Simulation summary

- ZnNi4 (space group I4/m, no. 87), (1 1 0) surface plane, 7.8 Å thick layer: vdW-DF2 work function Φ 4.42 eV
- TaHf2Se4Te2 (space group C2/m, no. 12), 2D sheet, 2L: rVV10 work function Φ 4.87 eV
- CuAgCo2 (space group I4/mmm, no. 139), (1 0 0) surface plane, 5.3 Å thick layer: HSE (remark: doubtful) work function Φ 4.10 eV
- In4GeS3 (space group Pmmn, no. 59), (1 0 0) surface plane, 11.1 Å thick layer: r²SCAN+SOC work function Φ 3.79 eV
- CuSr2O2ClI (space group I4mm, no. 107), (1 0 0) surface plane, 7.9 Å thick layer: GGA-PBEsol work function Φ 4.23 eV
- MgLaSn (space group P4/nmm), (100) surface, 9.2 Å film: r²SCAN work function Φ 3.41 eV
- WRh3 (space group Pmmn), (100) surface, 10.8 Å film: HLE17 work function Φ 5.47 eV
- Cu5Pt4 (space group I4/mmm, no. 139), (1 0 0) surface plane, 11.8 Å thick layer: GGA-PBEsol work function Φ 4.88 eV
- IrZrP (space group Pnma, no. 62), (1 0 0) surface plane, 16.2 Å thick layer: r²SCAN+SOC work function Φ 4.57 eV
- Co3Si (space group I4/mcm, no. 140), (1 0 1) surface plane, 6.0 Å thick layer: r²SCAN work function Φ 4.89 eV
- Cr8V (space group I4/mmm, no. 139), (1 0 0) surface plane, 8.5 Å thick layer: GGA-PBEsol (remark: doubtful: a missing or small moment may come from starting with too little spin, or none) work function Φ 4.37 eV
- Al2NiTi (space group P3m1, no. 156), (11-20) surface plane, 5.6 Å thick layer: HISS work function Φ 3.74 eV
- PtLa2N2 (space group I4/mmm, no. 139), (0 0 1) surface plane, 12.6 Å thick layer: r²SCAN (remark: doubtful) work function Φ 2.34 eV
- Fe2LaSi (space group R3m, no. 160), (11-20) surface plane, 7.8 Å thick layer: r²SCAN (remark: doubtful) work function Φ 3.65 eV
- Ga3AuSc2 (space group P3m1, no. 156), (11-20) surface plane, 4.3 Å thick layer: r²SCAN work function Φ 4.33 eV
- AlPdMg4 (space group I422, no. 97), (1 0 0) surface plane, 6.7 Å thick layer: r²SCAN+rVV10 work function Φ 3.36 eV
- Al3Mn4, (001)-oriented slab, parent-cubic {100} orientation, thickness of about 10 Å, with replacement of the outermost aluminum by indium: LDA (remark: doubtful) work function Φ 4.65 eV
- Ag2Y3La (space group P4/mmm, no. 123), (1 1 0) surface plane, 10.1 Å thick layer: GGA-PBEsol work function Φ 3.20 eV
- BiInAu (space group P6_3mc, no. 186), (11-20) surface plane, 9.0 Å thick layer: LDA work function Φ 4.09 eV
- YLaO2, (11-20)-oriented slab, around 13 Å in thickness, indices relative to the ordered structure's axes, outermost La exchanged for Sc: HSE (remark: doubtful: this k-mesh is coarse for a metal) work function Φ 2.44 eV
- Cu9Ag (space group Cmmm, no. 65), (1 0 0) surface plane, 5.5 Å thick layer: GGA-PBEsol (remark: doubtful: the k-mesh, or the interpolation on it, may be too coarse) work function Φ 4.67 eV
- SrNiO3 (space group Pnma), (001) surface, 8.0 Å film: r²SCAN work function Φ 6.19 eV
- Al5RhRu4, (110)-oriented slab, parent-cubic {310} orientation, thickness of about 9 Å, with replacement of the outermost aluminum by indium: rev-vdW-DF2 work function Φ 4.32 eV
- Au3Ag2Zn2 (space group C2/m), (001) surface, 18.9 Å film: HISS work function Φ 4.55 eV
- YPtSn (space group P-62m), (10-10) surface, 19.3 Å film: LDA work function Φ 3.62 eV
- NiYLa2 (space group Pnma, no. 62), (1 0 0) surface plane, 10.4 Å thick layer: GGA-PBEsol work function Φ 2.95 eV
- NiCo2Fe (space group P4mm, no. 99), (1 1 0) surface plane, 5.2 Å thick layer: r²SCAN work function Φ 4.59 eV
- Zn5Co6Hf (space group Cmmm, no. 65), (0 1 0) surface plane, 12.2 Å thick layer: BEEF-vdW work function Φ 4.84 eV
- Nb3TiC2Ge2 (space group P3m1), (11-20) surface, 6.3 Å film: r²SCAN work function Φ 4.00 eV
- CuHfSc (space group P4/nmm, no. 129), (1 0 0) surface plane, 7.8 Å thick layer: WC work function Φ 2.95 eV
- SnPd2Tb, (110)-oriented slab, t ≈ 10 Å, outermost Sn atoms replaced with Pb: GGA-PBEsol work function Φ 3.36 eV
- W2TaS6 (space group Cm, no. 8), 2D sheet, 1 monolayer: LDA work function Φ 5.97 eV